We ran r2SCAN on Ba₂MnTiO₆ [R-3m, no. 166] and found that its volume per atom is 13 Å³ per atom. When PrCuAl₂ [R-3m, no. 166] is calculated with r2SCAN, the mass density is 5.61 g/cc, the formation energy ΔE_cp relative to the most competing phases is 26 meV atom⁻¹ and the electronic density of states at the Fermi level N(E_F) is 0.51 per eV per atom. When Sr3SbP [P21/c] is calculated with r²SCAN+rVV10, the volume per atom is 34 Å³ per atom. We ran r2SCAN on a (100)-oriented surface of Mg₇Hg₄Zn₄SnS₁₆ [I-4, no. 82] and found that its E_surf is 0.4 J/m2. When Si2(CN2)N2 [Aea2] is calculated with HSE06, the calculated min. direct gap is 5.82 eV. We ran r2SCAN on Sc₄NiAg₃ [P4/mmm, no. 123] and found that its bulk modulus K is 95 GPa. We ran RPBE on a (001)-oriented surface of Y₃Si₅ [Fdd2, no. 43] and found that its adsorption energy of atomic nitrogen at the GGA-RPBE level is -0.96 eV. When Mg3ZnTe4 [P-43m] is calculated with HSE06, the calculated bandgap energy is 2.8 eV.